At the PBEsol on r2SCAN+rVV10 geometries level, yttrium substituted for hafnium at the head-to-tail 90° domain wall on the (011) plane of Hf0.5Zr0.5O2 (space group Pca2_1) (a twin that exchanges b and c, by the operation (a,c,b), cations ordered in planes that alternate along a, charge -1, defect at (0, 0, 0) of the non-polar parent's cell, one defect per 75 Å² of wall) (remark: not checked against measurements; the periodic cell distorts the wall's potential step; a deeper place may be missing; uncorrected for its images' field, which can attract the wall) shows a domain-wall binding energy of the defect (positive = bound) of 0.059 eV. According to LDA on r2SCAN+rVV10 geometries, zirconium substituted on the hafnium site at the 180° domain wall on (010) in ferroelectric Pca2_1 Hf0.5Zr0.5O2 (with the tetragonal pattern kept and the polar layers in register, cations ordered in planes that alternate along c, at +1% biaxial strain across the polar axis, charge 0, defect at (0, 0, 0) of the non-polar parent's cell, one defect per 53 Å² of wall) (remark: not checked against measurements) has a domain-wall binding energy of the defect (positive = bound) of 0.018 eV and an abs(E_domain 1 − E_domain 2) of the defect of 0.001 eV.